Simulation summary

According to r2SCAN meta-GGA, Ru1 Ta4 W3 in Pmmm, orthorhombic has a G of 115 GPa and a Young's modulus E of 301 GPa.
According to r2SCAN+rVV10, Ca4 Mg1 Sn3 in I4/mcm, tetragonal has a G of 28 GPa and a Young's modulus E of 67 GPa.
At the r2SCAN meta-GGA level, MgZn4S5 in Cmc21 shows a G of 31 GPa and a Young's modulus E of 82 GPa.
At the r2SCAN meta-GGA level, Ni4AlSi3 in Pm shows a G of 67 GPa and a Young's modulus E of 179 GPa.
At the r2SCAN meta-GGA level, Mn1 Se4 Ti1 in P2/m, monoclinic shows a G of 15 GPa and a Young's modulus E of 37 GPa.
At the r2SCAN meta-GGA level, wurtzite carborundum shows a G of 201 GPa and a Young's modulus E of 466 GPa. Measurements on SiC (phase not stated) find a shear modulus of 192 GPa. Measurements on SiC (α (mainly 6H), P63mc) find a Young's modulus of 410 GPa (ceramic, 99.3% dense, sintered with 3700 ppm B, minor graphite).
According to r2SCAN meta-GGA, C3 Hf2 O1 Zr2 in R-3m, rhombohedral has a G of 159 GPa and a Young's modulus E of 386 GPa.
According to r2SCAN meta-GGA, TaAl2 in Pnma has a G of 95 GPa and a Young's modulus E of 235 GPa.
According to r2SCAN meta-GGA, Na4Ca2MgGe2N6 in C2/m has a G of 53 GPa and a Young's modulus E of 133 GPa.
At the DFT (PBEsol) level, Ca4 Cu1 in Cmcm, orthorhombic shows a G of 12 GPa and a Young's modulus E of 30 GPa.
According to r2SCAN meta-GGA, stannite-type copper zinc tin selenide has a G of 27 GPa and a Young's modulus E of 70 GPa.
At the r2SCAN+rVV10 level, Mg2ZrSn in P4/mmm shows a G of 54 GPa and a Young's modulus E of 131 GPa.
According to r2SCAN meta-GGA, Co7 Ti1 in Fm-3m, cubic has a G of 101 GPa and a Young's modulus E of 257 GPa.
At the r2SCAN meta-GGA level, copper iron tin selenide in I-42m, tetragonal shows a G of 24 GPa and a Young's modulus E of 65 GPa.
According to r2SCAN meta-GGA, HfP in Fm-3m has a G of 88 GPa and a Young's modulus E of 220 GPa.
At the r2SCAN meta-GGA level, S4 Sc2 Sr1 in Pnma, orthorhombic shows a G of 43 GPa and a Young's modulus E of 108 GPa.
At the r2SCAN+rVV10 level, Ni3TeSe in P21/m shows a G of 42 GPa and a Young's modulus E of 111 GPa.
At the r2SCAN meta-GGA level, Y3CBi in Cmcm shows a G of 45 GPa and a Young's modulus E of 112 GPa.
At the r2SCAN meta-GGA level, N4 Sc3 Zr1 in Pm-3m, cubic shows a G of 177 GPa and a Young's modulus E of 423 GPa.
At the r2SCAN meta-GGA level, As1 Mn1 Ni1 in Pnma, orthorhombic shows a G of 40 GPa and a Young's modulus E of 108 GPa.
At the r2SCAN meta-GGA level, Al2 Ba1 Zn3 in P6/mmm, hexagonal shows a G of 32 GPa and a Young's modulus E of 81 GPa.
At the r2SCAN meta-GGA level, CaLa4N4 in I4/m shows a G of 49 GPa and a Young's modulus E of 123 GPa.
According to r2SCAN+rVV10, Ga1 Li1 Mg2 Se4 in I-42m, tetragonal has a G of 18 GPa and a Young's modulus E of 47 GPa.
According to r2SCAN meta-GGA, Ba3 Nb16 O23 in Cmmm, orthorhombic has a G of 108 GPa and a Young's modulus E of 273 GPa.